Computed values

At the PBEsol level, BaRhO6Br (P312) shows a C13 of 51.89 GPa, a C33 of 126.6 GPa, a C44 of 36.05 GPa, a νH of 0.312, an isotropic aggregate VP of 5.349 km s⁻¹ and a vt (polycrystal) of 2.797 km s⁻¹. According to PBEsol, RbNa2P (R3m) has a C13 of 2.64 GPa, a C33 of 24.58 GPa, a C44 of 4.03 GPa, a νH of 0.257, an isotropic aggregate VP of 3.633 km s⁻¹ and a vt (polycrystal) of 2.077 km s⁻¹. At the PBEsol level, MnCo2Mg3 (P4/mmm) (in the MnCo2Tl3 lattice) shows a C13 of 22.49 GPa, a C33 of 39.21 GPa, a C44 of 50.10 GPa, a largest on-site spin moment of 3.985 Bohr magnetons, a νH of 0.136 and an isotropic aggregate VP of 3.799 km s⁻¹. According to PBEsol, Co2Ni2GeSi (P4mm) has a C13 of 160.8 GPa, a C33 of 346.9 GPa, a C44 of 39.61 GPa, a largest on-site spin moment of 0.350 Bohr magnetons and a νH of 0.388. According to r2SCAN, Ir2Pt (P-3m1) has a C13 of 201.6 GPa, a C33 of 557.3 GPa, a C44 of 143.5 GPa, a νH of 0.294, an isotropic aggregate VP of 4.933 km s⁻¹ and a vt (polycrystal) of 2.666 km s⁻¹. At the PBEsol level, Nb2Rh2GaBi (I-42d) shows a C13 of 128.2 GPa, a C33 of 236.8 GPa, a C44 of 66.88 GPa, a νH of 0.333, an isotropic aggregate VP of 5.014 km s⁻¹ and a vt (polycrystal) of 2.507 km s⁻¹. According to r2SCAN, Al3B3P4As2 (P3m1) has a C13 of 48.88 GPa, a C33 of 271.2 GPa, a C44 of 60.00 GPa, a νH of 0.223, a HV (empirical estimate) of 10.70 GPa and an isotropic aggregate VP of 7.883 km s⁻¹. At the PBEsol level, Ni2AgSb (P4/mmm) shows a C13 of 145.2 GPa, a C33 of 165.4 GPa, a C44 of 68.22 GPa, a νH of 0.392, an isotropic aggregate VP of 4.456 km s⁻¹ and a vt (polycrystal) of 1.882 km s⁻¹. At the PBEsol level, La2S2HF (P-6m2) shows a C13 of 51.12 GPa, a C33 of 120.0 GPa, a C44 of 53.00 GPa, a νH of 0.261, an isotropic aggregate VP of 5.389 km s⁻¹ and a vt (polycrystal) of 3.064 km s⁻¹.